Simulation summary

Calculations on Fe3Ni7 in C2/m (+3% biaxial strain in the (001) plane) with r2SCAN meta-GGA yield an electronic density of states near the Fermi level (within about 0.2 eV) of 0.573 states/eV per atom, a spin polarisation near the Fermi level of -52.55 %, a maximum local spin moment of 3.237 Bohr magnetons, an E(ε) − E(0) of 20.39 meV atom⁻¹ and an average of the two in-plane principal stresses (tension taken as positive) of 9.593 GPa. Calculations on YHg2Al2 in I4/mmm (in the unit cell of YAu2Al2) with r2SCAN+SOC yield an electronic density of states near the Fermi level (within about 0.2 eV) of 0.205 states/eV per atom. With optB88-vdW, we obtain for Ti5ZnGa2 in I4/mmm an electronic density of states near the Fermi level (within about 0.2 eV) of 0.961 states/eV per atom. Calculations on PdPt2CoGe2 in P-6m2 with DFT-LDA yield an electronic density of states near the Fermi level (within about 0.2 eV) of 0.551 states/eV per atom.